ZrHfO4 (Pc, #7), substitutional Ga impurity at the Hf site next to a substitutional Sr impurity at the Hf site, polar orthorhombic phase, Hf and Zr in alternate (001) planes, charge -3, atom: Sr with 8 O at 2.34 to 3.10 Å, part of the defect; HSE06 ΔSCF on r²SCAN geometries (remark: such values missed their lab check, which had only other elements); core-level Sr 3d binding-energy shift (relative to Sr on Hf's site at charge -2) 0.17 eV